According to DFT-LDA, perovskite HoTiO3 (compare: elements) (remark: 4f moments left out) has a maximum atomic moment m_max within the LDA of 0.51 μB.